DFT results

amorphous W2C (without spin, neighbours within 0.45 Å of the summed covalent radii) was studied in r2SCAN meta-GGA (remark: a learned potential made the glass), where its average number of W atoms in the first coordination shell of C equals 6.04, its average number of C atoms in the first coordination shell of W equals 3.02 and its mean W-W coordination number equals 11.52.